Calculated properties

DFT-r2SCAN predicts that an O atom (bonded to 3 Ga; 2.89 Å from the defect) at interstitial H (charge +1; as a hydroxyl; nearest metals Ga at 2.4 Å, Ga at 2.4 Å, Ga at 2.8 Å, Zn at 2.9 Å and Ga at 3.0 Å) in amorphous gallium zinc oxide with an atomic Ga:Zn ratio of 5:1 (remark: not checked against measurements; a learned potential made the glass; without the cell's charged background, about 0.2 eV higher per unit of positive charge; with the core hole its sign may differ) has an initial-state ΔBE(O 1s) vs. the O mean in the defect-free film of 0.41 eV and an O 1s binding energy shift in the initial-state approximation, relative to the same atom without the defect of 0.08 eV.
DFT-r2SCAN predicts that an O atom (bonded to 1 In, 1 Ga and 1 Zn; to 1 In, 1 Ga and 2 Zn without the defect; 2.11 Å from the defect) at an O vacancy (charge +2; the missing O was bonded to 2 Ga and 2 Zn; nearest metals Ga at 1.7 Å, Zn at 2.1 Å, Ga at 2.5 Å, Zn at 2.7 Å and Ga at 3.1 Å) in amorphous InGaZnO4 of low density (4.75 g/cm³) (remark: not checked against measurements; a learned potential made the glass; includes a lasting rearrangement of the glass; without the cell's charged background, about 0.2 eV higher per unit of positive charge; with the core hole its sign may differ) has an initial-state ΔBE(O 1s) vs. the O mean in the defect-free film of 0.20 eV and an O 1s binding energy shift in the initial-state approximation, relative to the same atom without the defect of -0.05 eV.
DFT-r2SCAN predicts that an O atom (bonded to 2 Ga and 2 Zn; 3.18 Å from the defect) at an O vacancy holding one H (charge -1; as H on metal; the missing O was bonded to 2 Ga and 2 Zn; nearest metals Ga at 1.8 Å, Zn at 2.1 Å, Zn at 2.1 Å, Ga at 2.4 Å and Ga at 3.3 Å) in amorphous Ga-Zn oxide (Ga:Zn = 2:1) (remark: not checked against measurements; a learned potential made the glass; metals trap two of the electrons; includes a lasting rearrangement of the glass; without the cell's charged background, about 0.2 eV higher per unit of positive charge; with the core hole its sign may differ) has an initial-state ΔBE(O 1s) vs. the O mean in the defect-free film of 0.30 eV and an O 1s binding energy shift in the initial-state approximation, relative to the same atom without the defect of 0.14 eV.
DFT-r2SCAN predicts that an O atom (neighbours Ga at 1.88 Å (which has 5 O), Ga at 1.88 Å (4 O), Ga at 2.06 Å (5 O)) in amorphous In-Ga oxide (In:Ga = 1:5) (defect-free, quenched sample 5) (remark: not checked against measurements; a learned potential made the glass) has an initial-state ΔBE(O 1s) vs. the O mean in the defect-free film of -0.13 eV.
DFT-r2SCAN predicts that an O atom (bonded to 2 Ga and 1 Zn; to 1 In, 1 Ga and 2 Zn without the defect; 3.12 Å from the defect) at an O vacancy (charge +2; the missing O was bonded to 3 Ga; nearest metals Ga at 2.3 Å, Ga at 2.3 Å, Ga at 2.9 Å, Zn at 3.0 Å and Ga at 3.0 Å) in amorphous phase of In-Ga-Zn-O with 1:4:1 cation stoichiometry (remark: not checked against measurements; a learned potential made the glass; includes a lasting rearrangement of the glass; without the cell's charged background, about 0.2 eV higher per unit of positive charge; with the core hole its sign may differ) has an initial-state ΔBE(O 1s) vs. the O mean in the defect-free film of 0.45 eV and an O 1s binding energy shift in the initial-state approximation, relative to the same atom without the defect of 0.32 eV.
DFT-r2SCAN gives an O atom (bonded to 3 In and 1 Zn; 3.62 Å from the defect) at interstitial H (charge +1; as a hydroxyl; nearest metals In at 2.6 Å, In at 2.7 Å, In at 2.8 Å, In at 2.9 Å and In at 3.0 Å) in amorphous indium zinc oxide with an atomic In:Zn ratio of 2:1 (remark: not checked against measurements; a learned potential made the glass; without the cell's charged background, about 0.2 eV higher per unit of positive charge; with the core hole its sign may differ) an initial-state ΔBE(O 1s) vs. the O mean in the defect-free film of 0.16 eV and an O 1s binding energy shift in the initial-state approximation, relative to the same atom without the defect of 0.06 eV.